First-principles data

Q: What does r²SCAN+rVV10 give for Br₂Cr₂OS in No. 59?
A: The lattice constant a is 3.378 Å, the lattice constant b is 4.447 Å, the lattice constant c is 16.13 Å, the density is 4.274 g/cm³, the mean distance to the nearest neighbour is 2.283 Å and the shortest distance from Cr to its first shell of neighbours is 2.096 Å.